Simulation summary

Q: What does r2SCAN give for SrBiSb (P21/m, No. 11)?
A: The formation energy from the elements is -0.76 eV per atom.

Task: estimate the PBE result for ScNb3O6 (P6322, No. 182).
Answer: formation energy from the elements -2.70 eV per atom

Task: estimate the r²SCAN+rVV10 result for Ag2CrS3 (Cmc21, No. 36).
Answer: formation energy from the elements -0.35 eV per atom

Task: estimate the r²SCAN+U result for Rb5Fe4O9 (C2, No. 5).
Answer: formation energy from the elements -1.67 eV per atom

Task: estimate the PBE result for SbB3O6 (Cc, No. 9).
Answer: formation energy from the elements -2.12 eV per atom

Task: estimate the PBE result for Sc3BiN (Pm-3m, No. 221).
Answer: formation energy from the elements -0.99 eV per atom

Q: What does r²SCAN+U+rVV10 give for Be2MnO3 (Cc, No. 9)?
A: The formation energy from the elements is -2.60 eV per atom.

Q: What does r²SCAN+rVV10 give for Ag2IBr (P4/mmm, No. 123)?
A: The formation energy from the elements is -0.34 eV per atom.

Task: estimate the r²SCAN+rVV10 result for FeRh2O4(OH) (Imm2, No. 44).
Answer: formation energy from the elements -1.16 eV per atom

Q: What does r2SCAN give for Sr2Th3Pa2O13 (R-3m)?
A: The formation energy from the elements is -3.90 eV per atom.

Task: estimate the r2SCAN result for Mg2NbN3 (P-3m1, No. 164).
Answer: formation energy from the elements -1.02 eV per atom

Q: What does PBE give for calcium tantalum oxynitride (Pmc21, No. 26)?
A: The formation energy from the elements is -2.39 eV per atom.

Q: What does PBE+U give for Mn4F15 (C2, No. 5)?
A: The formation energy from the elements is -2.47 eV per atom.

Q: What does r²SCAN+U give for TiVF6 (R-3, No. 148)?
A: The formation energy from the elements is -3.45 eV per atom.

Q: What does r²SCAN+U give for K2MgCoF6 (Fm-3m, No. 225)?
A: The formation energy from the elements is -3.14 eV per atom.

Q: What does r2SCAN give for CuTa3S6 (Cm, No. 8)?
A: The formation energy from the elements is -1.12 eV per atom.

Task: estimate the HSEsol result for ZnPN (Cc, No. 9).
Answer: formation energy from the elements -0.35 eV per atom

Q: What does r2SCAN give for LiScGeO4 (P4122, No. 91)?
A: The formation energy from the elements is -2.63 eV per atom.

Q: What does r2SCAN give for OsInGa2 (Pc, No. 7)?
A: The formation energy from the elements is -0.19 eV per atom.

Task: estimate the HSEsol result for SrCa3S4 (Cmmm).
Answer: formation energy from the elements -2.36 eV per atom

Q: What does r2SCAN give for cesium perchlorate (P-3m1, No. 164)?
A: The formation energy from the elements is -0.71 eV per atom.
As measured, CsClO4 (H0_2, Pnma) has a formation enthalpy of -434.4 kJ/mol, or -0.7504 eV/atom (298.15 K).

Task: estimate the r²SCAN+rVV10 result for CsRb2I2Br (I4/mmm, No. 139).
Answer: formation energy from the elements -1.81 eV per atom

Task: estimate the r2SCAN result for B3PO3 (R3, No. 146).
Answer: formation energy from the elements -1.64 eV per atom

Task: estimate the r2SCAN result for CsNiF4 (Pbam, No. 55).
Answer: formation energy from the elements -2.40 eV per atom